{"formula": "ordered Mg0.5Zn0.5SiN2", "sg": "Pc, monoclinic", "xc": "GGA-PBE", "hole mass (harmonic mean over directions) [m_e]": 1.148}
{"formula": "MgZn5O6", "sg": "Cm", "case": "-1.2% uniaxial strain along [100]", "xc": "GGA-PBE", "hole mass (harmonic mean over directions) [m_e]": 0.594, "energy relative to the unstrained cell [meV/atom]": 0.806, "uniaxial stress, positive in tension [GPa]": -1.411}
{"formula": "ordered KSn0.5Ge0.5Cl3", "sg": "Pm, monoclinic", "case": "under biaxial strain of +0.75% in the (100) plane", "xc": "LAK", "remark": "doubtful", "hole mass (harmonic mean over directions) [m_e]": 0.950}
{"formula": "ScAlO3", "sg": "C2/m, monoclinic", "case": "at the lattice parameters of GaAlO3", "xc": "GGA-PBE", "remark": "doubtful", "hole mass (harmonic mean over directions) [m_e]": 3.158}